According to RPBE, HCHO/(2×2)-O/Ru(0001) with a quarter monolayer of hcp-site O (coverage 0.99 per nm², intact) has a shortest interfacial C-Ru bond, adsorbate C to substrate Ru of 2.16 Å.